Calculated properties

crystal, space group, system, method, electron affinity [eV], measured
hexagonal Na3Sb(0001) surface, "P63/mmc, No. 194", 9.5 Å film, DFT (PBE), 2.30, "Na3Sb (hexagonal, P63/mmc): electron affinity 2.5 eV (n-type photocathode)"